Task: estimate the GFN1-xTB (tight binding) result for Ag2PbI4 [C2/m] (remark: doubtful: it relaxed to a cell whose proportions differ from the given one's by over 8%).
Answer: lowest optical phonon at the zone centre (negative if imaginary) 27.64 cm⁻¹